DFT results

## SrPdMnSiGe (C2)
PBEsol+SOC results
magnetic moment: 0.59 μB per atom

## MnWF6 (manganese tungsten fluoride) (R-3)
MS-B86bl results
magnetic moment: 0.38 μB per atom

## Y-Co-Cu compound Y2Co2Cu (Immm), using the Y2Ir2Cu cell parameters
HSE06 results
magnetic moment: 0.45 μB per atom

## Ti-Ni-Ir-Sn compound TiNiIrSn (I-4m2), using the TiIrRhSn cell parameters
r2SCAN+rVV10 results
magnetic moment: 0.25 μB per atom